DFT results

Task: estimate the DFT (r2SCAN) result for substitutional Mn on the Al site at the Σ3 (111)[1-10] symmetric tilt grain boundary of CsCl-type NiAl (solute at its minimum-energy site, area per solute 0.57 nm²).
Answer: shortest Mn-Ni distance from the solute 2.62 Å, shortest Mn-Al distance from the solute 2.90 Å, Bader charge of the Mn solute 0.67 e, Hirshfeld magnetic moment of the Mn solute 3.87 μB and Voronoi volume of the Mn solute 14.1 Å³